ZrSnSe4 (P2/m), phosphorus dopant on a selenium site (PSe) (next to 2 Sn and 1 Zr), on 1 of 16 sublattice sites by MACE-MPA-0 (machine-learned potential) (remark: doubtful: it includes the strain energy of another functional's geometry) => substitutional energy 1.7 eV
ordered Sc0.5Al0.5N (R-3m), selenium dopant on a nitrogen site (SeN), on 1 of 14 sublattice sites by LDA (remark: doubtful: it includes the strain energy of another functional's geometry) => substitutional energy 4.6 eV
ordered Ge1.5Si1.5N4 (P-6), gallium dopant on a germanium site (GaGe), on 1 of 6 sublattice sites by MACE-MPA-0 (machine-learned potential) => substitutional energy 0.4 eV
Ag3Cu3N2 (P-4m2), lead dopant on a silver site (PbAg) (site 2 of 2), on 1 of 12 sublattice sites by SevenNet-0 (machine-learned potential) => substitutional energy 0.2 eV
InAlO3 (P63/mmc), silicon dopant on an aluminum site (SiAl), on 1 of 6 sublattice sites by r2SCAN+D3(BJ) => substitutional energy 3.2 eV
TaW2Si6 (C2/m), hafnium dopant on a tantalum site (HfTa), on 1 of 5 sublattice sites by r2SCAN+D3(BJ)-ATM => substitutional energy 0.4 eV
GaSe, Zn substituting for Ga in a sheet, 1 in 18 by PBEsol+D3(BJ) (remark: doubtful: it includes the strain energy of another functional's geometry) => substitutional energy 1.3 eV
β-Ga2O3 (C2/m), F substituting for O (site 3 of 3), 1 in 18 by SevenNet-l3i5 (machine-learned potential) => substitutional energy 0.2 eV
hcp Cd, substitutional magnesium impurity (MgCd), doped at 1 in 36, biaxially strained by +2% in the (0001) plane by PBE => substitutional energy -0.3 eV
ScTaO4 (Cmmm), tungsten dopant on a tantalum site (WTa), doped at 1 in 4, biaxially strained by -3% in the (100) plane (tetragonal {110}) by rSCAN (remark: doubtful: it includes the strain energy of another functional's geometry) => substitutional energy 3.4 eV
MnP-type NiSi (Pnma), Sn substituting for Si, 1 in 16 by MACE-MPA-0 (machine-learned potential) => substitutional energy 1.3 eV
HfNb2CN2 (P-3m1), Zr substituting for Hf, 1 in 4 by PET-OMat-S (machine-learned potential) => substitutional energy 0.1 eV